Crystal & Space group & Case & Functional & Remark & Surface energy γ [J m-2] & experiment \\
\hline
orthorhombic Ag₂AsSe₃(100) slab & Imm2 & 9.1 Å film & HSE06 hybrid DFT & doubtful: it includes the strain energy of another functional's geometry & 0.12 & - \\
tetragonal TaW₂Mo₄ intermetallic & I4mm & (110) surface plane, 6.7 Å film & GGA-PBEsol & - & 3.36 & - \\
antifluorite dicalcium stannide(311) slab & - & 11.3 Å film & r2SCAN meta-GGA & - & 1.03 & - \\
orthorhombic nickel tin antimonide (NiSnSb) & Pmn2₁ & (100) surface plane, 10.3 Å film & MACE-MPA-0 (machine-learned potential) & - & 0.73 & - \\
trigonal cesium lanthanum silver iodide (Cs₂LaAgI₆) & P3̄m1 & (101̄0) surface plane, 7.2 Å film & r2SCAN meta-GGA & doubtful: it includes the strain energy of another functional's geometry & 0.07 & - \\
D019 trinickel aluminide(0001) slab & - & 8.1 Å film & HSE06 hybrid DFT & doubtful: it includes the strain energy of another functional's geometry & 1.72 & - \\
rhombohedral LaY₄Al₂ intermetallic & R3̄m & (101̄1) surface plane, 13.5 Å film & WC & doubtful: it includes the strain energy of another functional's geometry & 1.09 & - \\
tetragonal Ti₂VFe intermetallic & P4/mmm & (110) surface plane, 4.1 Å film & SevenNet-l3i5 (machine-learned potential) & - & 1.65 & - \\
orthorhombic N₂OTaY(010) slab & Pmc2₁ & 12.2 Å film & GGA-PBEsol & - & 0.88 & - \\
tetragonal Pt₈Pd intermetallic & I4/mmm & (110) surface plane, 11.7 Å film & PET-MAD-S 1.6 (machine-learned potential) & - & 1.90 & - \\
ε-Au₃In(001) slab & - & 5.1 Å film & HSE06 hybrid DFT & doubtful: it includes the strain energy of another functional's geometry & 0.52 & - \\
hexagonal YZn₂Ga intermetallic & P6₃/mmc & (101̄0) surface plane, 11.1 Å film & PET-OMat-S (machine-learned potential) & - & 1.10 & - \\
GaAl2PSb2 & Imm2 & (100) surface, 6.3 Å film & r2SCAN meta-GGA & - & 0.69 & - \\
rhombohedral Ti₄CuAl₃ intermetallic & R3m & (112̄0) surface plane, 5.7 Å film & HSE03 & doubtful: it includes the strain energy of another functional's geometry & 1.54 & - \\
rhombohedral magnesium silver germanide (Mg₄Ag₃Ge) & R3̄m & (112̄0) surface plane, 11.6 Å film & DFT-LDA & doubtful: it includes the strain energy of another functional's geometry & 1.05 & - \\
rhombohedral palladium selenide (Pd₃Se₂) & R32 & (0001) surface plane, 13.0 Å film & GGA-PBEsol & - & 1.16 & - \\
orthorhombic silver aluminum telluride(010) slab & Pmn2₁ & 8.8 Å film & r2SCAN meta-GGA & - & 0.19 & - \\
SrMoNiP2 & I-4m2 & (100) surface, 5.8 Å film & r2SCAN meta-GGA & - & 1.53 & - \\
orthorhombic Au₄Ag₃ intermetallic & Immm & (110) surface plane, 11.7 Å film & r²SCAN+SOC & doubtful: it includes the strain energy of another functional's geometry & 0.95 & - \\
orthorhombic titanium cobalt germanide (TiCoGe) & Pnma & (100) surface plane, 12.3 Å film & HSE06 hybrid DFT & doubtful: it includes the strain energy of another functional's geometry & 2.16 & - \\
trigonal YGa₃Al₂ intermetallic & P3̄m1 & (101̄0) surface plane, 15.7 Å film & HSE12 & doubtful: it includes the strain energy of another functional's geometry & 1.04 & - \\
tetragonal zirconium aluminum arsenide (Zr₄AlAs) & P4/mcc & (101) surface plane, 8.4 Å film & r²SCAN+SOC & doubtful: it includes the strain energy of another functional's geometry & 1.83 & - \\
monoclinic NbW₄ intermetallic & C2/m & (110) surface plane, 8.5 Å film & GGA-PBEsol & - & 3.77 & - \\
brookite titanium dioxide(010) slab & Pbca & 9.2 Å film & BLYP & doubtful: it includes the strain energy of another functional's geometry & 0.84 & TiO2 (brookite, Pbca): mean surface energy = 1 J/m² (calorimetry) \\
tetragonal Cl₂Cs₂F₄Pt(100) slab & I4/mmm & 10.4 Å film & SevenNet-0 (machine-learned potential) & - & 0.14 & - \\
monoclinic lanthanum copper oxide (LaCuO₃) & P2₁/c & (001) surface plane, 12.5 Å film & HSE06 hybrid DFT & - & 0.83 & - \\
monoclinic ZnIn₅Ga₄ intermetallic & C2/m & (100) surface plane, 8.4 Å film & PET-OMat-S (machine-learned potential) & - & 0.30 & - \\
orthorhombic GeO₄Si(010) slab & Cmmm & 12.3 Å film & PBEsol+D3(BJ) & doubtful: it includes the strain energy of another functional's geometry & 1.56 & - \\
tetragonal CNO₂Sc₄(100) slab & I4/mmm & 9.0 Å film & r2SCAN meta-GGA & - & 1.21 & - \\
CaCu2Al & P63/mmc & (10-10) surface, 3.6 Å film & N12 & doubtful: it includes the strain energy of another functional's geometry & 1.44 & - \\
cubic yttrium aluminum carbide (Y₆Al₂C) & Fm3̄m & (111) surface plane, 5.5 Å film & r²SCAN+SOC & doubtful: it includes the strain energy of another functional's geometry & 1.08 & - \\
rhombohedral cesium calcium iodide(101̄0) slab & R3̄c & 10.0 Å film & r2SCAN meta-GGA & - & 0.19 & - \\